Simulation summary

| formula | space group | method | remark | ΔE_mix vs. Fm-3m ZnO and Fm-3m CdO [meV/atom] |
|---|---|---|---|---|
| cubic Zn₃CdO₄ | Pm-3m | vdW-DF3-opt2 | doubtful: the cell and its end members may not have kept one structure | 92.30 |